We ran GGA-PBEsol on an isolated sheet of NbSnSe2Te2 (ε_biax = +4.8% in plane) (remark: doubtful) and found that its E_vac − EF is 5.18 eV. We ran GGA-PBE on an isolated sheet of WReO6 (ε_biax = +2.4% in plane) (remark: doubtful) and found that its E_vac − EF is 5.76 eV. We ran GGA-PBE on a sheet of FeGa2S4 (+1.5% biaxial strain in its plane) and found that its E_vac − EF is 4.22 eV. We ran r²SCAN on an isolated sheet of HfMoTe4 and found that its E_vac − EF is 5.20 eV. When an isolated sheet of niobium disulfide (cell parameters taken from NbSe2) is calculated with GGA-PBEsol, the E_vac − EF is 6.19 eV. We ran GGA-PBE on an isolated sheet of PTeAsSe2 (in-plane uniaxial ε = +6%, ⊥ shortest lattice translation) (remark: doubtful) and found that its E_vac − EF is 4.62 eV. When a sheet of TiSSe is calculated with DFT-LDA, the E_vac − EF is 5.64 eV. When a sheet of Ni2PClBr2 (-1.5% uniaxial strain in its plane, at right angles to a shortest lattice vector) is calculated with RPBE (remark: doubtful), the E_vac − EF is 5.64 eV. We ran GGA-PBE on an isolated sheet of Ge2PbC3 (ε_biax = +2.4% in plane) (remark: doubtful) and found that its E_vac − EF is 3.98 eV. When a sheet of TaMoSe2S2 is calculated with r2SCAN+rVV10 (remark: doubtful), the E_vac − EF is 5.77 eV. We ran GGA-PBEsol on an isolated sheet of CuNiO4 and found that its E_vac − EF is 7.50 eV. We ran GGA-PBE on an isolated sheet of Zr3VS8 and found that its E_vac − EF is 5.86 eV. We ran DFT-LDA on an isolated sheet of VNbS4 (uniaxial Δa/a0 = +2% at fixed transverse dimensions, with a the shortest lattice vector) (remark: doubtful) and found that its E_vac − EF is 6.17 eV. When a sheet of Ta3SnS8 (on the lattice of Ti3SnS8) is calculated with r²SCAN, the E_vac − EF is 5.12 eV. When an isolated sheet of iron(II) bromide is calculated with r²SCAN, the E_vac − EF is 5.15 eV. When a sheet of Ti4S4Te3Se (+1.2% biaxial strain in its plane) is calculated with DFT-LDA, the E_vac − EF is 5.03 eV. We ran GGA-PBE on an isolated sheet of MoZrS4 (cell parameters taken from MoReS4) and found that its E_vac − EF is 5.92 eV. We ran GGA-PBEsol on an isolated sheet of zinc indium sulfide (ε_biax = +2.4% in plane) (remark: doubtful) and found that its E_vac − EF is 4.64 eV. When an isolated sheet of GeSb2Se4 (ε_biax = +2.4% in plane) is calculated with rev-vdW-DF2 (remark: doubtful), the E_vac − EF is 5.94 eV. We ran GGA-PBEsol on a sheet of FeOCl (remark: not the ground state) and found that its E_vac − EF is 6.29 eV. When a sheet of Cd2AsBr is calculated with GGA-PBE (remark: doubtful), the E_vac − EF is 4.64 eV. We ran GGA-PBE on a sheet of Re2SSe3 (remark: doubtful) and found that its E_vac − EF is 4.41 eV. When a sheet of KGaSSe is calculated with GGA-PBEsol (remark: doubtful), the E_vac − EF is 5.80 eV. When an isolated sheet of VSnS2Se2 (in-plane uniaxial ε = -1.5%, ⊥ shortest lattice translation) is calculated with AM05, the E_vac − EF is 5.50 eV.